Calculated properties

Within ωB97M-V//ωB97X-D3(BJ), the gas-phase dissociation SbH2(iPr)⁺ → SbH2⁺ + iPr (remark: not checked against measurements) is found to have a D(0 K) of 2.39 eV.

substitutional defect Ni_Mo in an unsupported 2H-MoTe2 sheet one monolayer thick was studied in rev-vdW-DF2 (remark: not checked against measurements), where its formation energy of the uncharged defect relative to face-centred cubic nickel and body-centred cubic molybdenum equals 2.17 eV.

Within r2SCAN+rVV10, the reaction SiH2(g) → SiH2* (addition to dangling bonds; the Si atom bridges the two sites) at the two atoms of the upper terrace's last dimer (bare Si and bare Si) on otherwise H-saturated Si(001)(2×1) containing rebonded SB steps (cell cross-section 4.73 nm² parallel to the surface) (remark: a structure isn't fully relaxed) is found to have a ΔE_ZPE of the product state, referenced to the separated reactants of 0.16 eV.

Within LDA, polar orthorhombic (Pca21) HfO2 with Ce on 6.25% of the cation sites (clamped to the polar phase's (001) plane at 0% biaxial strain, in its own lowest orientation, one quasi-random Hf30Ce2O64 cell) (remark: not checked against measurements) is found to have a smallest pseudocubic lattice constant of 5.006 Å, an intermediate axis length of the pseudocubic unit cell of 5.027 Å and a longest pseudocubic lattice parameter of 5.200 Å.

the gas-phase reaction Al(iBu)Cl2 → AlHCl2 + Me2C=CH2 was studied in r2SCAN-D4//PBE0-D3(BJ) (remark: the same calculation in ωB97M-V missed its lab check; the saddle lies below the separated products), where its one-step activation enthalpy at 298 K equals 99.8 kJ mol⁻¹.

CH3C(C)CHC(CH2)CH3* + O* -> CH3C(C)CHC(CH)CH3* + OH* on Ru (0001) was studied in harmonic transition-state theory on r2SCAN+rVV10//rev-vdW-DF2 (remark: the same calculation in rev-vdW-DF2 missed its lab check on barriers), where its log₁₀(k1/s⁻¹), forward step, per site with θ = 1 for each adsorbed reactant, T = 200 °C equals -2.7, its log₁₀(k1/s⁻¹), forward step, per site with θ = 1 for each adsorbed reactant, T = 300 °C equals 0.1, its log₁₀(k1/s⁻¹), forward step, per site with θ = 1 for each adsorbed reactant, T = 400 °C equals 2.1 and its log10 of the backward rate constant in site⁻¹ s⁻¹ at 300 °C and unit coverages equals 1.1.

An H atom (neighbours Zn at 1.83 Å (which has 3 O), In at 1.88 Å (5 O); nearest O at 2.58 and 2.62 Å) at an O vacancy holding one H (charge 0; as H on metal; the missing O was bonded to 2 In and 2 Zn; nearest metals In at 1.9 Å, Zn at 2.0 Å, Zn at 2.2 Å, In at 2.7 Å and Zn at 3.5 Å) in amorphous In-Ga-Zn-O (In:Ga:Zn = 1:1:2) was studied in r2SCAN (remark: a learned potential made the glass; this form is never the stable one in HSE06), where its s-channel spin population in the atom's projector augmented-wave sphere equals 0.016 electrons.

Within rev-vdW-DF2//r2SCAN+rVV10, the etch step (*N)2(*NH)SiF + HF(g) → (*N)2SiF2···*NH2 (HF adding across the Si-N back bond (to *NH)) on (0001)-oriented β-Si3N4 capped with F and NH at respective areal densities of 6.0 and 6.0 per nm² (computational cell spanning 1.50 nm² in the surface plane) (remark: r2SCAN+rVV10 missed its lab check on barriers) is found to have a ΔE‡ relative to the adsorbed reactants of 1.07 eV, a ΔE‡ measured from the separated reactants of 0.88 eV and an Ea (reverse) of 0.65 eV.

Within PBEsol, magnesium- and silicon-codoped wurtzite AlN, with 16.7% and 16.7% of cation sites occupied, respectively (relaxed lattice parameters and positions (zero stress), one Al32Mg8Si8N48 SQS, no configurational averaging) is found to have a clamped static relative permittivity perpendicular to the c axis of 8.64 and a static k value along c at fixed strain of 10.06.

self-trapped holes (a peroxide at charge +2) in amorphous InGaZnO4 of low density (4.75 g/cm³) (on atoms within a few Å of an O site at the top of the valence band, originally bonded to Zn at 2.00 Å, Zn at 2.07 Å, Zn at 2.18 Å, In at 2.20 Å) was studied in HSE06 (remark: a learned potential made the glass; not checked against measurements, and a related check on crystals missed; a single hole may be bound too weakly; one site in one model), where its effective electron–electron correlation energy U equals -0.28 eV.

Within scalar-relativistic MP2, an isolated pair of neutral S and Ta atoms (lowest electronic state found, head-on collision, by centre-of-mass energy) (remark: not checked against measurements; lacks spin-orbit coupling, which matters here; less sure, as one determinant describes the pair poorly) is found to have a distance of closest approach at 100 eV of 1.044 Å.

Within HSE06, interstitial O in amorphous Ga-Zn-O with an Ga/Zn atomic ratio of 2/1 (site giving a peroxo group in the 0 state, bound through one O to two Ga at 1.85 and 1.97 Å and through the other to Zn at 2.03 Å and Ga at 2.13 Å) (remark: a learned potential made the glass; not checked against measurements, and a related check on crystals missed; a single hole may be bound too weakly; one site in one model) is found to have an effective electron–electron correlation energy U of -1.82 eV.

Within rev-vdW-DF2, C on S's site beside a vacancy of S across the layer in free-standing monolayer 2H-WS2 (remark: a lower bound, as the guest's own compounds aren't counted; not checked against measurements) is found to have a charge-neutral formation energy, W-rich limit, C from graphite of 3.03 eV and a charge-neutral formation energy, S-rich limit, C from graphite of 5.52 eV.

the aqueous cleavage of the Si-Si bond of SiH(OH)-SiH2 in the ring SiH(OH)(SiH2)3 (a cluster model of amorphous silicon) by water (3 further explicit waters, in pure water, direct path with no adduct) was studied in LC-ωPBE-D3(BJ)/SMD//B3LYP-D4 (remark: this method missed its lab check; the change with temperature is unreliable), where its log10 of the Eyring rate constant per bond (s⁻¹) in pure water at 80 °C equals 0.3 and its log10 of the Eyring rate constant per bond (s⁻¹) in pure water at 160 °C equals 1.2.

The C-Sn pair (C_Si–Sn_Si) in α-quartz SiO2 (charge +1, spin 1/2, about C1 symmetry, nucleus: Si with 4 O at 1.61 to 1.62 Å, 4.22 Å from the atom with the most spin) was studied in DD-PBE0 on HSE06 geometries (remark: the isotropic part lacks core polarization), where its Fermi-contact hyperfine coupling a for silicon-29 equals 1.08 MHz and its silicon-29 dipolar hyperfine coupling constant (A∥ − A_iso)/2 equals -0.16 MHz.

One He atom in TiO2 in non-crystalline form (at the limiting aperture of a single model cell, centered 1.77 Å from the closest atom of the undeformed glass, with a nearest contact of 2.03 Å from diffusant He to network O) was studied in rev-vdW-DF2 on r2SCAN+rVV10 geometries (remark: not checked against measurements; a learned potential made the glass; what the saddle joins is unconfirmed; the barrier is only a lower bound for its path), where its activation energy for permeation, from the gas phase to the top of the easiest path through the glass equals 1.33 eV and its energy barrier for diffusion along the easiest path through the glass (highest point minus lowest-energy site) equals 1.16 eV.

Within r2SCAN, LuNi2Si2 (space group I4/mmm) (r2SCAN structure) is found to have an areal ballistic conductance for transport normal to the (001) plane of 0.880 ×10¹⁵ S/m², an areal ballistic conductance for transport normal to the (100) plane of 0.701 ×10¹⁵ S/m², an areal ballistic conductance for transport normal to the (110) plane of 0.666 ×10¹⁵ S/m², an areal ballistic conductance for transport normal to the (101) plane of 0.745 ×10¹⁵ S/m² and an areal ballistic conductance for transport normal to the (111) plane of 0.696 ×10¹⁵ S/m².

Within r2SCAN+rVV10, an N dangling bond (backed by two Si) near the interface of Si3N4 on the polar faces of Al0.25Ga0.75N (5.5 Å into the amorphous Si3N4 from interface 1, the metal face, (0001), of Al0.25Ga0.75N against Si3N4, total charge 0, reaction: N• + H2 → N-H + H) (remark: one path at one site in one model; the released atom ends up bonded, not free; not checked against measurements) is found to have an ETS relative to neutral DB + H2(g) of 1.02 eV, an energy change from the isolated neutral dangling bond and gaseous H2 to the final state of -0.06 eV and a reaction energy from isolated reactants to isolated products of -0.01 eV.

phosphorus on the Al sublattice at the Σ3 (111)[1-10] symmetric tilt grain boundary in NiAl with the CsCl structure (areal solute density 1.76 atoms/nm²) was studied in r2SCAN (remark: not checked against measurements), where its energy of segregation from the same kind of site in bulk NiAl to the most stable site (negative if bound) equals -0.61 eV.

an isolated slab with 6 metal-atom layers built from bulk P21/c Hf0.5Zr0.5O2 in the (100) orientation (Hf planes alternating with Zr planes, H2O coverage: 4 per 27 Å² cell on each face) was studied in PBEsol on r2SCAN+rVV10 geometries (remark: not checked against measurements), where its E_rel w.r.t. monoclinic P21/c bulk and H2O(g) at 0 K equals -285.5 meV per cation.

Within HSE06+rVV10 on r2SCAN+rVV10 geometries, single Zn atom on freestanding monolayer 1H-MoSe2 with one Mo and three adjacent Se atoms removed from the upper face (adsorbed from above, 77-atom sheet supercell) is found to have a top filled electronic level, measured from the vacuum level on the side where the atom sits of -5.75 eV and a LUMO energy referenced to vacuum at the atom-bearing face of -4.68 eV.

the product complex of the gas-phase reaction SiCl3(CH2CH2CH3) + Si(O)(OSiH3)3 → SiCl3(CHCH2CH3) + Si(OH)(OSiH3)3 (doublet; second reactant: a molecular model of a non-bridging oxygen, which is an Si-O radical; surface modeled: silica) was studied in ωB97X-D3(BJ), where its C–H distance (bond broken in the reaction) equals 3.20 Å, its Mayer bond order of the reaction's scissile C–H bond equals 0.00, its O–H distance (bond formed in the reaction) equals 0.96 Å and its Mayer bond order of the O–H bond formed in the reaction equals 0.90.

Within PBEsol ΔSCF on HSE06 geometries, a Ga atom (bonded to 4 N at 1.95 to 1.96 Å; 6.0 Å into the Al0.25Ga0.75N from the interface at the Ga face (0001) of Al0.25Ga0.75N) in a stack of Al2O3/Al0.25Ga0.75N(0001) stack (remark: atoms' shifts narrowly missed their lab check; one small model of the interface; the glass has partly ordered) is found to have a Ga 2p XPS peak shift toward higher binding energy from the average position inside the Al0.25Ga0.75N of 0.00 eV, an initial-state contribution to the Ga 2p core-level shift relative to the mean line inside the Al0.25Ga0.75N of 0.00 eV and a final-state contribution to the Ga 2p core-level shift relative to the mean line inside the Al0.25Ga0.75N of 0.00 eV.

Within ωB97X-D3(BJ), the vapor-phase conversion of Al(CH3)2Cl to Al(N(CH3)2)(CH3)2 by protonolysis with HN(CH3)2 (byproduct HCl) is found to have a reaction entropy change ΔS at 298 K and a pressure of 1 bar of -33.9 J/(mol K) and a reaction zero-point energy change ΔE_ZPE of -12.2 kJ mol⁻¹.